Task: estimate the PBE+U result for tetragonal Zn2MnAs2O9 (space group I4cm, No. 108).
Answer: unit cell dimension a 9.309 angstrom and lattice constant c 9.629 angstrom

Q: What does PBEsol give for orthorhombic Cd3PBi (space group Cmme, No. 67) (under 2 GPa pressure)?
A: The unit cell dimension a is 7.519 angstrom, the unit-cell parameter b is 10.56 angstrom, the lattice constant c is 6.255 angstrom, the crystal density is 7.722 g/cm³, the mean nearest-neighbour (NN) spacing is 2.664 angstrom and the minimum first-shell distance around Bi is 2.986 angstrom.